Computed values

Li4Ag3NaS4 [P-43m] by HSE06 → calculated widest gap near the Fermi level 2.135 eV, calculated gap between filled and empty levels 2.135 eV
InAs, (110) film, about 13 Å thick by LDA → ionization energy 5.03 eV
LiNbO3-type ZnGeO3(11-20) slab, 5.0-Å-thick slab by PBEsol → surface energy 1.09 J/m2
Al2CoRu [R-3m] by PBEsol → density of states within about 0.4 eV of the Fermi level 0.682 states/eV per atom